Calculated properties

CrIr5 in Cmmm, orthorhombic was studied in r2SCAN meta-GGA, where its volume equals 14 Å³ per atom.
HfNi4Au in F-43m, cubic was studied in r2SCAN+rVV10, where its volume equals 13 Å³ per atom.
cadmium silicon diphosphide in I-42d, tetragonal (+1.5% uniaxial strain along [100]) was studied in r2SCAN meta-GGA, where its energy relative to the unstrained cell equals 1.237 meV/atom and its uniaxial stress, positive in tension equals 1.260 GPa.
Within r2SCAN meta-GGA, SrGaB2O6 in R-3, rhombohedral is found to have a volume of 11 Å³ per atom.
CaNi2Ga in P6_3/mmc, hexagonal was studied in PBEsol+DMFT, where its largest lasting moment of a d shell in the paramagnet equals 0.067 μB, its largest instantaneous moment of a d shell equals 0.949 μB and its mass enhancement of the quasiparticles equals 1.259.
Within r2SCAN meta-GGA, nickel trialuminide in C2/m, monoclinic is found to have a lattice constant a of 8.890 Å, a lattice constant b of 2.771 Å, a lattice constant c of 4.604 Å, a density of 4.186 g/cm³, a mean distance to the nearest neighbour of 2.567 Å and a β of the conventional cell of 102.3 °. Experiment gives NiAl3 (Pnma) a density of 3.957 g/cm³ (X-ray).
Ba2SeH2 in I4/mmm, tetragonal was studied in PET-OMat-S+D3(BJ) (machine-learned potential), where its volume equals 24 Å³ per atom.
Within PET-OMat-S (machine-learned potential), Y2Rh2PbSi in Imma, orthorhombic is found to have a shear modulus (Hill average) of 43.78 GPa, a Young's modulus (Hill average) of 111.3 GPa, a highest zone-centre vibration of the computed cell of 307.5 cm⁻¹, an energy of mixing from YRhSi and YRhPb in the P4/nmm structure of 58.31 meV/atom, a Poisson's ratio (Hill average) of 0.271 and a longitudinal speed of sound in a polycrystal of 4.170 km/s.
Sr2SSe in R3m, rhombohedral was studied in r2SCAN meta-GGA (remark: without LO-TO splitting), where its top optical phonon equals 226 cm⁻¹.
Ag2In2SeS3 in C2, monoclinic (+0.5% biaxial strain in the (001) plane) was studied in HSE12 (remark: without LO-TO splitting), where its top optical phonon equals 328 cm⁻¹.
AgCoPd2As2 in P-4m2 (on the lattice of RhCoPd2As2) was studied in HSE06 hybrid DFT, where its density of states within about 0.2 eV of the Fermi level equals 0.397 states/eV per atom, its spin polarisation near the Fermi level equals -2.46 % and its largest spin moment on one atom equals 1.946 μB.
Within HSE06 hybrid DFT, gallium orthovanadate in I4_1/amd, tetragonal (on the lattice of ScVO4) is found to have a calculated band gap of 3.8 eV.
Mg3STe2 in P-3m1 was studied in PET-OMAD-S (machine-learned potential) (remark: without LO-TO splitting), where its top optical phonon equals 287 cm⁻¹.
TiNi2Al in P6_3/mmc, hexagonal was studied in HSE06 hybrid DFT, where its density of states within about 0.2 eV of the Fermi level equals 0.529 states/eV per atom.
Within r2SCAN meta-GGA, Ga2Te5 in I4/m (-2.4% uniaxial strain along [001]) is found to have a static permittivity of 21.
Within PET-OMat-S (machine-learned potential), La2PtAg in P4/mmm is found to have a lowest optical phonon at the zone centre (negative if imaginary) of 43.96 cm⁻¹.
LaPdGa3 in I4mm, tetragonal was studied in SOGGA (remark: without LO-TO splitting), where its top optical phonon equals 230 cm⁻¹.
InAl2B2N5 in Imm2 was studied in r2SCAN meta-GGA, where its calculated band gap equals 2.7 eV.
TiGeSn2S4Se4 in P1, triclinic was studied in rVV10 (remark: doubtful: it relaxed to a cell whose proportions differ from the given one's by over 8%), where its density of states within about 0.4 eV of the Fermi level equals 0.256 states/eV per atom, its shear modulus (Hill average) equals 14.99 GPa, its Young's modulus (Hill average) equals 38.87 GPa, its highest zone-centre vibration of the computed cell equals 393.7 cm⁻¹, its energy of mixing from GeSnS2Se2 and TiSnS2Se2 in the Cm structure equals 0.287 meV/atom and its Poisson's ratio (Hill average) equals 0.297.
CuAlSO in P2/m, monoclinic was studied in DFT (PBEsol) (remark: doubtful), where its mean electronic relative permittivity equals 7.396 and its long-wavelength refractive index (mean over directions) equals 2.720.
Within DFT (PBEsol), V3Nb in P4/mmm is found to have a density of 7.208 g/cm³, a mean distance to the nearest neighbour of 2.639 Å, a lattice constant a of 4.300 Å, a lattice constant c of 3.061 Å and a mean distance from the Nb site to its 8 nearest neighbours of 2.639 Å.
Mg5Pd in P4/mmm, tetragonal was studied in DFT (PBEsol), where its calculated band gap equals 0.0 eV.
Within HSE06 hybrid DFT, Ta5W in P-1, triclinic is found to have a calculated band gap of 0.0 eV.
Within HSE12, SnSi7 in Pmm2 (at 1.5 GPa) is found to have a calculated smallest direct gap of 1.118 eV.